Computed values

Crystal	Space group	Functional	Total magnetic moment per atom [μB/atom]
tetragonal Ta4MoC4	I4/m	r2SCAN+rVV10	0.00